* hexagonal ZrB$_{2}$ in P6/mmm, Au-on-B substitution (AuB): DFT (r2SCAN) Bader charge of Au -1.59 e, magnetic moment of Au 0 μB, relaxation volume 18.3 Å³, shortest Au-B distance 2.08 Å, shortest Au-Zr distance 2.66 Å
* extra Au atom in FSG dielectric (SiOF) (7% F), q = +3, ensemble mean over amorphous models, lowest-energy site in each: DFT (r2SCAN) (remark: the glass is a bond-switching model; charge or spin leaves the guest in some cells; an electronic state is unsure) Bader charge of Au 1.20 e, net spin moment 0.0 μB